First-principles data

Compound	Symmetry	Functional	Remark	ΔHf [eV per atom]
HgInB2C2	P-3m1	rVV10	-	0.41
Ni5Au7AgIn3	Amm2	DFT (PBE)	doubtful: it includes the strain energy of another functional's geometry	0.05
cubic double perovskite TaBiBa2O6	-	SevenNet-0+D3(BJ) (machine-learned potential)	-	-2.65
NbBiLi2S6	R3	SevenNet-l3i5 (machine-learned potential)	-	-0.61
In7PAs3Sb3	Imm2	DFT (PBE)	-	-0.16
LaTe2	P4/nmm	PBE+D3(BJ)	-	-1.44
GaBAsSb	R3m	r2SCAN+rVV10	-	0.24
WHfO5	I4mm	DFT (PBEsol)	-	-2.64